{"compound": "SrPdO3", "space_group": "#12", "method": "r2SCAN", "mean distance from the Sr site to its 9 nearest neighbours [Å]": 2.726}
{"compound": "SrAs2", "space_group": "P21/m", "method": "PBEsol", "mean distance from the Sr site to its 9 nearest neighbours [Å]": 3.214}